Computed values

Al₇BN₈ [Cm], carbon dopant on a nitrogen site, ordered alloy, Wyckoff position 2a, neighbors: 1 B + 3 Al, mean distance 1.83 Å | HSE06 | shortest C–N separation, defect charge +3: 1.35 angstrom | off-center displacement of C (charge state +3): 1.53 angstrom | shortest C–N separation, defect charge +2: 1.50 angstrom | off-center displacement of C (charge state +2): 0.40 angstrom | shortest C–B separation, defect charge +1: 1.66 angstrom | off-center displacement of C (charge state +1): 0.23 angstrom
rock salt TiN, diffusion of interstitial oxygen, path: the lowest for long-range travel | RPBE (remark: not checked against measurements) | lowest principal component of the activation elastic dipole tensor, transition state minus the orientation average of the ground state (positive if the crystal expands): -0.7 eV | intermediate principal value of the saddle-point elastic dipole tensor relative to the orientation-averaged ground state (positive = expansive): -0.7 eV | ΔP_max, largest principal elastic dipole of the transition state after subtracting the orientation-averaged ground-state dipole (positive for dilatation of the crystal): 5.6 eV
the gas-phase dissociation NHtBu⁺ (rearranged) → NtBu⁺ (rearranged) + H, parent molecule: tert-butylaminyl radical | ωB97M-V//ωB97X-D3(BJ) (remark: not checked against measurements) | 0 K dissociation energy: 4.73 eV
surface reaction CHOH* → COH* + H* on the Ni-terminated δ-Ni₂Si(100) surface (axes b < a < c) | RPBE//rev-vdW-DF2 | transition-state energy relative to the adsorbed reactant: 0.73 eV
amorphous Ga2O3, O atom (bonded to 3 Ga; 2.68 Å from the defect) at interstitial H (charge +1; as a hydroxyl; nearest metals Ga at 2.4 Å, Ga at 2.5 Å, Ga at 2.7 Å, Ga at 3.1 Å and Ga at 3.3 Å) | HSE06 on r2SCAN geometries (remark: such values missed their lab check; a learned potential made the glass; includes a lasting rearrangement of the glass) | ¹⁷O NMR quadrupolar coupling parameter C_Q: 6.09 MHz
β-Si₃N₄, hafnium dopant on a silicon site, charge state 0 | r2SCAN (remark: such values missed their lab check) | Si 2p core-electron binding energy shift ΔCEBE referenced to defect-free bulk (initial-state model, mean of 2 atoms at a distance of 3.1 Å from the defect centre): -0.08 eV | Si 2p binding energy shift from the defect-free crystal in the initial-state approximation, for one atom 3.2 Å from the defect centre (lower value of 2 site types at this distance): -0.21 eV | silicon 2p initial-state chemical shift in binding energy, referenced to the perfect lattice and averaged over the 2 atoms in the higher-valued of 2 distinct sets lying 3.2 Å from the centre of the defect: -0.08 eV | initial-state N 1s core-level shift ΔEB with respect to the perfect crystal for the atom at 3.2 Å from the defect centre: 0.27 eV | initial-state N 1s core-level shift ΔEB with respect to the perfect crystal for the atom at 3.4 Å from the defect centre: 0.16 eV | initial-state N 1s core-level shift ΔEB with respect to the perfect crystal for the atom at 4.6 Å from the defect centre: -0.19 eV
ZnInGaO₄ [R3m], hafnium dopant on a zinc site, ordered cell, defect charge +2, defect density 1e20 cm⁻³, scattering by free carriers not included | r2SCAN + T-matrix and Boltzmann transport (remark: this method missed its lab check on dopants that give free carriers; the real, disordered material conducts heat much less well) | avg. phonon-defect scattering rate (ΔM only, f = 0.5 THz): 0.016 ns⁻¹ | avg. phonon-defect scattering rate (ΔM only, f = 1 THz): 0.34 ns⁻¹ | avg. phonon-defect scattering rate (ΔM only, f = 1.5 THz): 3.0 ns⁻¹ | avg. phonon-defect scattering rate (ΔM only, f = 2 THz): 34 ns⁻¹ | avg. phonon-defect scattering rate (ΔM only, f = 3 THz): 44 ns⁻¹ | avg. phonon-defect scattering rate (ΔM only, f = 4 THz): 43 ns⁻¹
amorphous GaZnO_x (Ga/Zn = 1/1), O atom (neighbours Ga at 1.85 Å (which has 4 O), Ga at 1.87 Å (4 O), Zn at 2.00 Å (3 O), Zn at 2.43 Å (4 O); 3.48 Å from the defect) at an O vacancy (charge 0; the missing O was bonded to 2 Ga and 1 Zn; nearest metals Ga at 1.4 Å, Zn at 1.8 Å, Ga at 2.1 Å, Ga at 3.3 Å and Zn at 3.3 Å) | r2SCAN (remark: not checked against measurements; a learned potential made the glass; with the core hole its sign may differ) | initial-state O 1s core-level shift (CLS) from the mean O binding energy in the defect-free film: 0.23 eV | initial-state oxygen 1s core-electron binding energy minus that of the same atom without the defect: -0.58 eV
amorphous GaZnO_x (Ga/Zn = 1/5), Zn atom (bonded to 3 O; 3.86 Å from the defect) at an O vacancy holding one H (charge -1; as H on metal; the missing O was bonded to 4 Zn; nearest metals Zn at 1.7 Å, Zn at 2.1 Å, Zn at 2.2 Å, Zn at 2.7 Å and Ga at 3.1 Å) | HSE06 on r2SCAN geometries (remark: such values missed their lab check; a learned potential made the glass; it may ionize in a larger cell; metals trap two of the electrons, and in HSE06 such forms are almost never as stable as charge +1) | electric quadrupole interaction constant C_Q(⁶⁷Zn): 46.6 MHz
one Ru atom on a free-standing InSe monolayer missing one Se atom from its upper face | RPBE on r2SCAN+rVV10 geometries (remark: not checked against measurements; assumes that the spin changes freely; leaving the opening costs more) | Eb for penetration through the sheet, from the most stable site: 3.95 eV
anatase TiO₂:Te (2 Te_Ti per 8 f.u.), disorder modeled by one quasirandom cell (P-1), optimized at zero stress, ideal anatase cell axes with b ≥ a, monodomain, 0 K, strain held constant | LDA (remark: the same calculation in r2SCAN+rVV10 missed its lab check) | εr along c between E = −1 and +1 MV/cm: 41.6 | electric-field-induced polarisation in the c direction at 1 MV/cm: 3.60 μC/cm² | stored energy density U under an electric field of 1 MV/cm along c: 1.80 J/cm³
the reaction CHNH2* → NH2* + CH* on Mo(321) | r2SCAN+rVV10//rev-vdW-DF2 (remark: the same calculation in rev-vdW-DF2 missed its lab check) | transition-state energy relative to the adsorbed reactant: 0.54 eV
reaction Ru(Me-amd)2(CO)2* → Ru(CH3NC(CH3)NCH2)(Me-amd)(CO)2* + H* on Ru(0001) precovered with 10.1 H per nm², 1.59 nm² cell, Me-amd: N,N'-dimethylacetamidinate | harmonic transition-state theory on r2SCAN+rVV10//rev-vdW-DF2 (remark: the same calculation in rev-vdW-DF2 missed its lab check on clean surfaces' barriers; the search may have missed a lower arrangement of the layer; any barrier to entering the layer is left out; may be too fast, as any rise to the separated fragments isn't counted) | log10 γ (reaction probability per gas-phase collision with the surface, no blocking by the layer, 300 °C): 0.0
Al2O3 on As-terminated In0.5Ga0.5As(001), Al atom (bonded to 4 O at 1.72 to 1.88 Å; 1.8 Å into the amorphous Al2O3 from the interface) in a stack | PBEsol ΔSCF on HSE06 geometries (remark: atoms' shifts narrowly missed their lab check; one small model of the interface; the alloy is an ordered stand-in; the frozen core made Al's shifts 12% off in test molecules) | Al 2p core-electron binding energy shift (ΔCEBE), with the a-Al₂O₃ interior average set to zero: -0.55 eV | initial-state Al 2p core-level shift with respect to the average line position inside the a-Al₂O₃: -0.08 eV | final-state screening component of the Al 2p XPS shift from the mean line in the bulk-like region of the amorphous Al₂O₃: -0.47 eV
the gas-phase reaction HCl + cyclo[NHSiH2NHSiH2] → NH2SiH2NHSiH2Cl, second reactant: a molecular model of a silazane ring of two Si; surface modeled: silicon nitride | ωB97X-D3(BJ) (remark: a structure keeps a stray imaginary mode) | ΔS_rxn at 298 K and 1 bar: -110.6 J/(mol K) | ΔZPE_rxn: 15.9 kJ/mol
InMe3 adsorbed on Si(100)-(2×1), with one NH2 and one H on each dimer, and every NH2 on the same side of the row, non-dissociative adsorption, θ = 0.85 nm⁻² | r2SCAN+rVV10 (remark: not checked against measurements) | ΔE_ads (negative means binding): -0.96 eV